Simulation summary

crystal & space group & functional & formation energy [eV per atom] \\
\hline
VAuS2 & R-3m & WC & -0.71 \\